Computed values

r²SCAN + Landauer transport gives Mg at the Σ13 (510)[001] symmetric tilt grain boundary in fcc Cu (substituting for Cu, 1.02 solute atoms per nm²) (remark: this method missed its lab check on pure metals' clean boundaries; may not be converged) a specific resistance added to the clean boundary's of 0.005 fΩ m², a specific resistance of 0.117 fΩ m², a mean electron reflection probability of 11.7 % and a Landauer conductance per area of 0.9971 ×10¹⁵ S/m².